DFT results

* MgSn₃O₄ (space group Pmm2): DFT-PBEsol (remark: doubtful: it includes the strain energy of another functional's geometry) E_form -1.60 eV/atom